Task: estimate the r2SCAN+rVV10 result for vacancy-ordered double perovskite Rb2PtBr6 (space group Fm-3m).
Answer: E_f -1.2 eV/atom

Q: What does r2SCAN meta-GGA give for intermetallic La2MgIn2 (space group P4/mbm)?
A: The calculated energy gap is 0.0 eV.

Task: estimate the r2SCAN+rVV10 result for C8H4K2O4 (space group P21/c).
Answer: principal component of the electric field gradient at the potassium site 2.02 ×10²¹ V/m², asymmetry parameter η of the K EFG tensor 0.55, abs(CQ) for K 2.95 MHz and highest ν_NQR(K) 1.55 MHz

Task: estimate the r2SCAN meta-GGA result for the potassium lithium thorium oxide K2Li2ThO4 (space group C2/m).
Answer: energy above hull (E_hull) 49 meV per atom, cohesive energy Ec 4.95 eV/atom, density ρ 4.68 g/cm³ and formation energy with SOC -2.488 eV/atom

Task: estimate the r2SCAN meta-GGA result for UO3 (space group P212121).
Answer: B/G 1.78, vl 4.18 km s⁻¹, transverse sound velocity 2.37 km s⁻¹, average sound velocity 2.63 km s⁻¹, θD 329 K and minimum lattice thermal conductivity κ_min 0.88 W/mK

Task: estimate the r2SCAN meta-GGA result for K3Gd(BO3)2 (space group Pnnm).
Answer: density ρ 3.61 g/cm³

Q: What does r2SCAN meta-GGA give for intermetallic TaNi5Pt6 (space group Cmmm)?
A: The Drude plasma frequency is 4.29 eV, the root-mean-square Fermi velocity is 3.52 ×10⁵ m/s, the λ × ρ0 is 11.2 ×10⁻¹⁶ Ω m², the smallest principal plasma frequency is 4.03 eV, the largest principal value of ωp is 4.45 eV and the best-axis ρλ is 10.5 ×10⁻¹⁶ Ω m².

Q: What does r2SCAN+U give for K3Sc3MoO8 (space group C2/m)?
A: The VB1–VB2 splitting in the spin channel of the VBM is 0.12 eV.

Task: estimate the r2SCAN meta-GGA result for the niobium sulfide Nb3S5 (space group P1).
Answer: nearest-neighbour Nb–S distance 2.37 Å

Task: estimate the r2SCAN meta-GGA result for intermetallic Ca2RhPd3Sn4 (space group P-4m2).
Answer: interband ε2 at 0.5 eV 50, interband ε2 at 0.75 eV 50, interband ε2 at 1 eV 38, interband ε2 at 1.25 eV 32, interband ε2 at 1.5 eV 23 and interband ε2 at 2 eV 11

Q: What does r2SCAN meta-GGA give for the cerium magnesium arsenide Ce6Mg23As (space group Fm-3m)?
A: The saturation magnetization is 0.12 T and the spin polarization P at the Fermi energy is 13 %.

Task: estimate the r2SCAN meta-GGA result for Sr5Ca3Si4 (space group Pm).
Answer: C44 24.2 GPa, C55 21.7 GPa, C66 30.1 GPa, C15 1.1 GPa, C25 1.0 GPa and C35 -0.6 GPa